Calculations on a lone W adatom on the Ni-alloyed Cu(111) surface, with Ni in 25% of top-layer sites with transition-state theory on RPBE with r²SCAN+rVV10's prefactor (remark: not checked against measurements; the added element's arrangement is assumed) yield an adatom hop rate per path along the easy diffusion direction at 25 °C of 2.0 s⁻¹, an adatom hop rate per path along the easy diffusion direction at 100 °C of 500 s⁻¹, an adatom hop rate per path along the easy diffusion direction at 250 °C of 270000 s⁻¹ and an adatom hop rate per path along the easy diffusion direction at 400 °C of 8.8e+06 s⁻¹. With transition-state theory on r²SCAN+rVV10 with PBEsol's prefactor, we obtain for an In monomer on W(211) (remark: this method missed its lab check on barriers; the slab's magnetism may be an artefact) an adatom hop rate per path along the easy diffusion direction at 25 °C of 4.8e+07 s⁻¹, an adatom hop rate per path along the easy diffusion direction at 100 °C of 4e+08 s⁻¹, an adatom hop rate per path along the easy diffusion direction at 250 °C of 4.4e+09 s⁻¹ and an adatom hop rate per path along the easy diffusion direction at 400 °C of 1.6e+10 s⁻¹. Calculations on an Au monomer on Ir(100) with transition-state theory on RPBE with r²SCAN+rVV10's prefactor (remark: the same calculation in r2SCAN+rVV10 missed its lab check on barriers) yield an adatom hop rate per path along the easy diffusion direction at 25 °C of 37000 s⁻¹, an adatom hop rate per path along the easy diffusion direction at 100 °C of 1.3e+06 s⁻¹, an adatom hop rate per path along the easy diffusion direction at 250 °C of 7.6e+07 s⁻¹ and an adatom hop rate per path along the easy diffusion direction at 400 °C of 7.2e+08 s⁻¹.